When the point defect In_Sn in wurtzite-stannite Ag2HgS4Sn (substituted fraction x = 1/4) is calculated with DFT-PBEsol, the theoretical gap between filled and empty levels is 0.000 eV. When ordered ZnS0.2Se0.6Te0.2 (R3m) is calculated with DFT (LDA), the theoretical gap between filled and empty levels is 0.167 eV.